Computed values

Nb2CN in P4/nmm was studied in r²SCAN, where its density of electronic states g(E) within roughly 0.2 eV on either side of the Fermi level equals 0.402 states/eV per atom.
Within GGA-PBEsol, ZrW₂TiSi₄ in #6 (+4.5% shear, axes [010] and [001]) is found to have a density of electronic states g(E) within roughly 0.2 eV on either side of the Fermi level of 0.641 states/eV per atom, an E_strain of 10.94 meV atom⁻¹ and a shear stress component of 5.263 GPa.
VW₂CN₂ in #156 (at the lattice parameters of NbW₂CN₂) was studied in WC, where its density of electronic states g(E) within roughly 0.2 eV on either side of the Fermi level equals 0.383 states/eV per atom.
Within AM05, TaWRu₂ in #47 (at a pressure of 15 GPa) is found to have a density of electronic states g(E) within roughly 0.2 eV on either side of the Fermi level of 0.988 states/eV per atom and a mean Fermi speed of 4.507 10⁵ m/s.
Fe₂Pt₃PdNi₂ in #25 was studied in LDA, where its density of electronic states g(E) within roughly 0.2 eV on either side of the Fermi level equals 0.963 states/eV per atom, its spin polarisation near the Fermi level equals -53.61 % and its largest atomic spin magnetic moment equals 3.121 μ_B.
AgCu₃Pd₂Sn₂ in #160 (at the lattice parameters of AgCu₃Ni₂Sn₂) was studied in GGA-PBEsol, where its density of electronic states g(E) within roughly 0.2 eV on either side of the Fermi level equals 0.306 states/eV per atom.
CaZrPd4P4 in C2/m (-0.5% biaxial strain in the (100) plane) was studied in r²SCAN, where its density of electronic states g(E) within roughly 0.2 eV on either side of the Fermi level equals 0.308 states/eV per atom, its E_strain equals 0.375 meV atom⁻¹ and its ⟨σ_∥⟩ (tension positive) equals -0.690 GPa.
Within r²SCAN, B2 LiAu is found to have a density of electronic states g(E) within roughly 0.2 eV on either side of the Fermi level of 0.227 states/eV per atom and a mean Fermi speed of 11.60 10⁵ m/s.
ZrWSi4 in C2/m was studied in GGA-PBEsol, where its density of electronic states g(E) within roughly 0.2 eV on either side of the Fermi level equals 0.312 states/eV per atom.
Within GGA-PBEsol, Ti₂Ru₄IrAl₃ in #99 (remark: doubtful: the k-mesh, or the interpolation on it, may be too coarse) is found to have a density of electronic states g(E) within roughly 0.2 eV on either side of the Fermi level of 0.482 states/eV per atom.
Within GGA-PBEsol, CoNiZnSn in #99 is found to have a density of electronic states g(E) within roughly 0.2 eV on either side of the Fermi level of 0.558 states/eV per atom, a spin polarisation near the Fermi level of 5.06 % and a largest atomic spin magnetic moment of 0.682 μ_B.
Ga₄NPSb₂ in #160 (at a pressure of 1 GPa) was studied in r²SCAN, where its density of electronic states g(E) within roughly 0.2 eV on either side of the Fermi level equals 0.123 states/eV per atom.
Within LDA, V3B4 in Immm (+0.8% biaxial strain in the (001) plane) is found to have a density of electronic states g(E) within roughly 0.2 eV on either side of the Fermi level of 0.399 states/eV per atom, an E_strain of 2.405 meV atom⁻¹ and a ⟨σ_∥⟩ (tension positive) of 5.630 GPa.
ordered TiSi₀.₅Ge₀.₅ in #51 (biaxial ε_∥ = +2%, (010) plane) was studied in WC, where its density of electronic states g(E) within roughly 0.2 eV on either side of the Fermi level equals 0.552 states/eV per atom.
HfWSi₄ in #65 was studied in r²SCAN+rVV10, where its density of electronic states g(E) within roughly 0.2 eV on either side of the Fermi level equals 0.301 states/eV per atom.
TaTi₂PdSi₄ in #47 (at a pressure of 10 GPa) was studied in TPSS, where its density of electronic states g(E) within roughly 0.2 eV on either side of the Fermi level equals 0.639 states/eV per atom.
Ti₂MoPt in #225 was studied in GGA-PBE (remark: doubtful), where its density of electronic states g(E) within roughly 0.2 eV on either side of the Fermi level equals 0.364 states/eV per atom.
RuCo₃Si₄ in #146 (biaxial ε_∥ = +2%, (0001) plane) was studied in LDA, where its density of electronic states g(E) within roughly 0.2 eV on either side of the Fermi level equals 0.736 states/eV per atom and its largest atomic spin magnetic moment equals 0.001 μ_B.
Hf₂Ta₂NbC₅ in #166 (biaxial ε_∥ = +2%, (0001) plane) was studied in rSCAN, where its density of electronic states g(E) within roughly 0.2 eV on either side of the Fermi level equals 0.238 states/eV per atom.
Ti₂CS₂ in #139 (at the lattice parameters of Hf₂CS₂) was studied in r²SCAN+D3(BJ) (remark: doubtful), where its density of electronic states g(E) within roughly 0.2 eV on either side of the Fermi level equals 0.244 states/eV per atom.
Within r²SCAN, MoFe₂B₄ in #71 (-1% [010] uniaxial strain) is found to have a density of electronic states g(E) within roughly 0.2 eV on either side of the Fermi level of 0.399 states/eV per atom, a spin polarisation near the Fermi level of -44.20 % and a largest atomic spin magnetic moment of 1.191 μ_B.
YAl2 in Fd-3m was studied in LDA, where its density of electronic states g(E) within roughly 0.2 eV on either side of the Fermi level equals 0.601 states/eV per atom.
Cs₂AuBiBr₆ in #123 (at a pressure of 4 GPa) was studied in WC (remark: doubtful), where its density of electronic states g(E) within roughly 0.2 eV on either side of the Fermi level equals 0.143 states/eV per atom.
Within LDA, TiW₂HfSi₄ in #25 (biaxial ε_∥ = -1.2%, (001) plane) is found to have a density of electronic states g(E) within roughly 0.2 eV on either side of the Fermi level of 0.445 states/eV per atom, an E_strain of 4.712 meV atom⁻¹ and a ⟨σ_∥⟩ (tension positive) of -3.836 GPa.
Sc₂Sb₂SeSTe₄ in #44 was studied in GGA-PBEsol (remark: doubtful), where its density of electronic states g(E) within roughly 0.2 eV on either side of the Fermi level equals 0.446 states/eV per atom.
Sn2PbSi in R3m was studied in LAK, where its density of electronic states g(E) within roughly 0.2 eV on either side of the Fermi level equals 0.102 states/eV per atom.
Cu₂AuSn in #225 was studied in r²SCAN, where its density of electronic states g(E) within roughly 0.2 eV on either side of the Fermi level equals 0.246 states/eV per atom and its mean Fermi speed equals 11.82 10⁵ m/s.
Within r²SCAN, B2 PdBe in Pm-3m is found to have a density of electronic states g(E) within roughly 0.2 eV on either side of the Fermi level of 0.397 states/eV per atom, a mean Fermi speed of 6.252 10⁵ m/s and a m.p. of 1570 K. Experimentally, it has a melting point of 1465 °C.
Within LDA (VWN), ordered Hg₀.₅Cd₀.₅Te in #166 is found to have a density of electronic states g(E) within roughly 0.2 eV on either side of the Fermi level of 0.542 states/eV per atom and a mean Fermi speed of 6.633 10⁵ m/s.
Ca2CrReO6 in Fm-3m was studied in LDA (VWN) (remark: doubtful), where its density of electronic states g(E) within roughly 0.2 eV on either side of the Fermi level equals 0.225 states/eV per atom, its spin polarisation near the Fermi level equals -93.63 % and its largest atomic spin magnetic moment equals 1.944 μ_B.
Within r²SCAN, Ti₂TaMo₃ in #65 (biaxial ε_∥ = +2%, (001) plane) is found to have a density of electronic states g(E) within roughly 0.2 eV on either side of the Fermi level of 0.937 states/eV per atom.
Within LDA (VWN), W3HfSi5 in Cm is found to have a density of electronic states g(E) within roughly 0.2 eV on either side of the Fermi level of 0.377 states/eV per atom.